Simulation summary

HSE06 ΔSCF on r2SCAN+rVV10 geometries gives a C atom (in C3H5O2; bonded to 2 H and 2 C) of reacted EtCOOH (split into C3H5O2 (on Si) and H (on O)) on dried amorphous SiO2 surface with strained, exposed Si and a free OH density of 1.4 nm⁻² (coverage 0.69 per nm²) (remark: not checked against measurements; one small patch, and a learned potential made the glass; the surface is metastable, as it has a lower form; other products may be lower) a core-level C 1s binding-energy shift (relative to C bonded to 2 H and 2 C in gaseous EtCOOH) of 0.04 eV.